First-principles data

## (2×1) Ge(100) with I on every dimer atom, one each, etch step Cl2(g) → Cl (on a further I) + Cl (on the site's own Ge), with none of the surface's bonds parted, and I-I formed (the first reaction of Cl2 near the Ge-Ge dimer bond of (*Ge)2(*GeI)GeI), surface unit cell of 1.28 nm²
r2SCAN+rVV10 results
Cl···Cl separation in the transition state, a bond that is broken: 2.57 Å
lower limit of the imaginary vibrational frequency at the transition state: 102 cm-1